Computed values

adsorbate-free Rh(111), surface Rh atom (bonded to 9 Rh, and to Cl of the adsorbate; 0.1 Å above the adsorbate-free surface's top heavy atom) beside intact adsorbed HCl, surface concentration Γ = 1.01 nm⁻²
functional: r²SCAN on r²SCAN+rVV10 geometries
remark: at best metastable, as a reacted form is lower
Bader atomic charge q(Rh) in the electronic ground state: 0.03 e
final-state Bader charge of Rh, including the core-hole charge: -0.08 e